Computed values

amorphous InGaZnO_x (In/Ga/Zn molar ratio 2/2/1), Ga atom (bonded to 5 O; 3.84 Å from the defect) at interstitial H (charge -1; as H on metal; nearest metals Ga at 1.8 Å, Zn at 1.9 Å, In at 2.0 Å, Ga at 3.3 Å and Zn at 3.7 Å); HSE06 on r2SCAN geometries (remark: such values missed their lab check; a learned potential made the glass; usually not the lowest form at this charge); ⁷¹Ga quadrupole coupling C_Q (eQV_zz/h) -17.2 MHz
underdense amorphous InGaZnO4 of density 5.24 g/cm³, Ga atom (bonded to 4 O; 3.21 Å from the defect) at interstitial H (charge +1; as a hydroxyl; nearest metals Zn at 2.5 Å, In at 2.7 Å, Ga at 3.2 Å, Ga at 3.4 Å and Zn at 3.5 Å); LAK on r2SCAN geometries (remark: such values missed their lab check; a learned potential made the glass); ⁷¹Ga quadrupole coupling C_Q (eQV_zz/h) -12.1 MHz
amorphous InGaZnO_x (In/Ga/Zn molar ratio 1/3/2), Ga atom (bonded to 4 O at 1.82 to 1.86 Å) (the higher in coupling of 2 such), quenched structure 2, no defects; DFT (r2SCAN) (remark: such values missed their lab check; a learned potential made the glass; the sign means little, as η is near 1); ⁷¹Ga quadrupole coupling C_Q (eQV_zz/h) 13.2 MHz; quadrupolar asymmetry 0.95
amorphous In-Ga-Zn oxide (In:Ga:Zn = 4:2:3), Ga atom (bonded to 4 O; 3.97 Å from the defect) at interstitial H (charge -1; as H on metal; nearest metals Zn at 1.8 Å, In at 1.9 Å, Zn at 3.0 Å, Zn at 3.1 Å and In at 3.2 Å); HSE06 on r2SCAN geometries (remark: such values missed their lab check; a learned potential made the glass; usually not the lowest form at this charge); ⁷¹Ga quadrupole coupling C_Q (eQV_zz/h) 14.2 MHz
amorphous Ga-Zn oxide (Ga:Zn = 1:5), Ga atom (with a share of the trapped electrons; neighbours O at 1.81, 1.87 and 1.90 Å; nearest metal Zn at 2.40 Å; 4.15 Å from the defect) at interstitial H (charge -1; as a hydroxyl; nearest metals Zn at 2.2 Å, Ga at 2.3 Å, Zn at 2.5 Å, Zn at 2.6 Å and Zn at 2.7 Å); LAK on r2SCAN geometries (remark: such values missed their lab check; a learned potential made the glass; metals trap two of the electrons, and in HSE06 such forms are almost never as stable as charge +1; includes a lasting rearrangement of the glass); ⁷¹Ga quadrupole coupling C_Q (eQV_zz/h) 21.9 MHz; quadrupolar asymmetry 0.76
Ga2O3 in the amorphous phase, Ga atom (bonded to 5 O at 1.85 to 2.02 Å), quenched structure 3, no defects; DFT (r2SCAN) (remark: such values missed their lab check; a learned potential made the glass); ⁷¹Ga quadrupole coupling C_Q (eQV_zz/h) -19.6 MHz; quadrupolar asymmetry 0.43
amorphous In-Ga oxide (In:Ga = 1:5), Ga atom (bonded to 4 O; 3.62 Å from the defect) at an O vacancy holding one H (charge -1; as H on metal; the missing O was bonded to 1 In and 2 Ga; nearest metals Ga at 1.9 Å, In at 2.0 Å, Ga at 2.4 Å, Ga at 3.4 Å and Ga at 3.6 Å); LAK on r2SCAN geometries (remark: such values missed their lab check; a learned potential made the glass; metals trap two of the electrons, and in HSE06 such forms are almost never as stable as charge +1; the sign means little, as η is near 1); ⁷¹Ga quadrupole coupling C_Q (eQV_zz/h) 18.7 MHz
amorphous InGaZnO_x (In/Ga/Zn molar ratio 1/2/1), Ga atom (bonded to 5 O; to 6 O without the defect; 3.79 Å from the defect) at interstitial H (charge -1; as a hydroxyl; nearest metals Ga at 2.5 Å, Ga at 2.6 Å, Ga at 2.6 Å, Ga at 2.6 Å and In at 2.6 Å); DFT (r2SCAN) (remark: such values missed their lab check; a learned potential made the glass; metals trap two of the electrons, and in HSE06 such forms are almost never as stable as charge +1); ⁷¹Ga quadrupole coupling C_Q (eQV_zz/h) 16.4 MHz; quadrupolar asymmetry 0.65